Simulation summary

## Sb1 Sc2 Se1 (No. 166)
optB88-vdW+U+SOC results
average DOS within approximately ±0.2 eV of the Fermi level: 0.503 states/eV per atom

## O1 Sc3 (No. 167)
LDA results
volume per atom: 17 Å³ per atom

## Sb2AlP2As (P-3m1)
HSE results
volume per atom: 21 Å³ per atom

## ordered MoTe$_{0.5}$Se$_{1.5}$ (No. 12)
rVV10 results
remark: doubtful
effective mass of electrons: 0.69 m0

## NbTiGe (I4/mmm)
SOGGA11 results
average DOS within approximately ±0.2 eV of the Fermi level: 0.704 states/eV per atom

## Al1 Mg4 (No. 71)
GGA-PBEsol results
remark: without LO-TO splitting
top zone-centre optical mode: 246 1/cm

## C4 Pt1 Si4 Sn1 (No. 156), +1.5% biaxial strain in the (11-20) plane
HSE12s+SOC results
theoretical VBM–CBM gap: 0.0 eV

## Al1 B3 Ga1 N5 (No. 160)
r²SCAN results
lowest zone-center optical phonon frequency (negative if imaginary): 133.0 1/cm
Tr(κ$_{L}$)/3 at room temperature: 42.98 W/(m·K)
lattice thermal conductivity κ$_{⊥}$ (normal to c) at room temperature: 54.51 W/(m·K)
κ$_{l}$,avg (300 K, no isotope scattering): 45.20 W/(m·K)

## Bi2 S3 Sb1 Sc6 (No. 12), +1.6% uniaxial strain along [010], other dimensions held
HSE results
theoretical VBM–CBM gap: 0.0 eV

## N3 Nb1 Ti1 W1 (No. 174)
r2SCAN+SOC results
formation energy: -1.2 eV/atom

## Pd1 Ti1 Zr1 (No. 123)
optB86b-vdW results
volume per atom: 18 Å³ per atom

## ordered Al$_{0.25}$In$_{0.75}$O (No. 38)
GGA-PBEsol results
volume per atom: 17 Å³ per atom

## F2 H8 N1 P1 (No. 216)
HSE results
theoretical VBM–CBM gap: 7.6 eV

## ZrSnSe2Te2 (P2/m)
r2SCAN+rVV10 results
average DOS within approximately ±0.2 eV of the Fermi level: 0.300 states/eV per atom

## Ti3As4 (Pnma)
PET-OMat-S (machine-learned potential) results
remark: without LO-TO splitting
top zone-centre optical mode: 285 1/cm

## In3 Mg1 Sr2 (No. 8)
GGA-PBEsol results
volume per atom: 29 Å³ per atom

## MgCdSc8Zr2 (I4/mmm), +1.6% biaxial strain in the (110) plane
HISS results
volume per atom: 25 Å³ per atom

## alpha-germanium nitride, +1.2% uniaxial strain along [11-20]
r2SCAN+D3(BJ) results
volume per atom: 12 Å³ per atom

## Hf1 S10 Sn4 (No. 12)
rVV10 results
bulk modulus K: 36 GPa

## ordered AlAs$_{0.25}$Sb$_{0.75}$ (No. 156)
PET-OMAD-S (machine-learned potential) results
volume per atom: 27 Å³ per atom

## Ca4 La1 Mg1 (No. 123)
GAM results
formation energy: 0.0 eV/atom

## NaMnSe2 (I-4m2)
r²SCAN results
volume per atom: 24 Å³ per atom

## Cd1 Pb3 Te4 (No. 12)
GGA-PBEsol results
remark: doubtful
static dielectric constant: 121

## RbRaF6 (Pm-3), +1% uniaxial strain along [001]
mBEEF results
theoretical VBM–CBM gap: 0.0 eV